Calculated properties

| Crystal | Space group | Method | Remark | Mixing energy relative to BSeS and BTeS in the P-1 structure [meV atom⁻¹] |
|---|---|---|---|---|
| ordered BTe₀.₂₅Se₀.₇₅S | P1 | DFT (LDA) | doubtful: the cell and its end members may not have kept one structure | 6.505 |
| ordered BTe₀.₅Se₀.₅S | P-1 | vdW-DF3-opt2 | doubtful: it includes the strain energy of another functional's geometry | 3.380 |